Computed values

| Compound | Symmetry | Functional | Result |
|---|---|---|---|
| rubidium chromium arsenide (Rb$_2$CrAs$_2$) | Ibam, orthorhombic | r2SCAN+rVV10 | site-resolved magnetic moment (Cr) 2.64 μB; site-resolved magnetic moment (As) -0.23 μB |
| ScCuSi2 | Cmcm | r²SCAN | interband ε$_2$ at 0.5 eV 61; interband ε$_2$ at 0.75 eV 50; interband ε$_2$ at 1 eV 44; interband ε$_2$ at 1.25 eV 39; interband ε$_2$ at 1.5 eV 32; interband ε$_2$ at 2 eV 20 |
| cesium lithium iron bromide (Cs$_2$LiFeBr$_6$) | Fm$\bar{3}$m, cubic | r2SCAN+U+rVV10 | volume per atom 29.9 Å3/atom |
| MnFe | C2/m | r²SCAN | ⟨V$_{Bader}$⟩(Mn) 12.6 Å3; ⟨V$_{Bader}$⟩(Fe) 13.4 Å3 |